DFT results

Task: estimate the r²SCAN on HSE06 geometries result for Hᵢ in B1 magnesia (charge 0, spin 1/2, about Td symmetry, nucleus: Mg with 1 H at 1.87 Å and 6 O at 2.08 to 2.19 Å, 1.87 Å from the atom with the most spin, mean of 4 alike) (remark: this charge is never the stable one; the isotropic part lacks core polarization).
Answer: isotropic hyperfine constant a(²⁵Mg) 1.62 MHz and anisotropic ²⁵Mg hyperfine coupling constant b (A∥ = a + 2b) -0.69 MHz